DFT results

Q: What does RPA@r²SCAN give for ZrAuCu [P-6m2]?
A: The formation enthalpy is -0.37 eV per atom.

Q: What does HSE06 give for HfIn3Sc2 [P4/mmm]?
A: The formation enthalpy is -0.41 eV per atom.

Q: What does r²SCAN give for Pt4Pd6LiZn [I4/mmm]?
A: The formation enthalpy is -0.21 eV per atom.

Task: estimate the optB88-vdW result for CSi5 [C2/m].
Answer: formation enthalpy 0.15 eV per atom